Calculations on a (010) slab of Ni2AgSn intermetallic (Ama2, orthorhombic) (9.6-Å-thick slab) with DFT (r2SCAN) yield a D(E) averaged from about 0.2 eV below to about 0.2 eV above EF of 0.755 states/eV per atom.

Calculations on the (100) surface of Sc4CNO2 (I4/mmm) (6.7 Å film) with hybrid DFT (HSE06) yield a D(E) averaged from about 0.2 eV below to about 0.2 eV above EF of 0.175 states/eV per atom.

With DFT (PBEsol), we obtain for the (11-20) surface of CaLaPd4Ge2 (P-6m2) (4.3 Å film) a D(E) averaged from about 0.2 eV below to about 0.2 eV above EF of 0.558 states/eV per atom.

With rVV10, we obtain for a two-dimensional crystal of TaTe2 (tantalum telluride) (P-6m2, hexagonal) (4L) a D(E) averaged from about 0.2 eV below to about 0.2 eV above EF of 0.941 states/eV per atom.

Calculations on a (110) slab of BaGa2Al4 intermetallic (thickness ≈ 9 Å, indices referred to the ordered cell) with hybrid DFT (HSE06) (remark: doubtful) yield a D(E) averaged from about 0.2 eV below to about 0.2 eV above EF of 0.293 states/eV per atom.

Calculations on a (11-20) slab of IrCo2NiGa4 intermetallic (R-3m, rhombohedral) (8.2-Å-thick slab) with HISS yield a D(E) averaged from about 0.2 eV below to about 0.2 eV above EF of 0.239 states/eV per atom, a spin polarization near the Fermi level of -3.55 % and a maximum atom-resolved spin moment of 1.866 Bohr magnetons.

Calculations on MgCu2In intermetallic (P63/mmc, hexagonal) with mBEEF yield a D(E) averaged from about 0.2 eV below to about 0.2 eV above EF of 0.282 states/eV per atom.

Calculations on the (0001) surface of Pt2Te (P63/mmc) (13.0 Å film) with DFT (r2SCAN) yield a D(E) averaged from about 0.2 eV below to about 0.2 eV above EF of 0.334 states/eV per atom.

With hybrid DFT (HSE06), we obtain for the (110) surface of TiTaW2 (F-43m) (11.2 Å film) a D(E) averaged from about 0.2 eV below to about 0.2 eV above EF of 0.934 states/eV per atom.

With DFT (r2SCAN), we obtain for a (110) slab of Fe5Pt2PdNi2 intermetallic (P4/mmm, tetragonal) (5.6-Å-thick slab) a D(E) averaged from about 0.2 eV below to about 0.2 eV above EF of 0.722 states/eV per atom and a maximum atom-resolved spin moment of 3.422 Bohr magnetons.

With hybrid DFT (HSE06), we obtain for Hf3IrAu2Al3 (P-62m) a D(E) averaged from about 0.2 eV below to about 0.2 eV above EF of 0.362 states/eV per atom.

With DFT (PBEsol), we obtain for a (100) slab of LaRhPdGa2 intermetallic (P4/nmm, tetragonal) (4.3-Å-thick slab) a D(E) averaged from about 0.2 eV below to about 0.2 eV above EF of 0.463 states/eV per atom.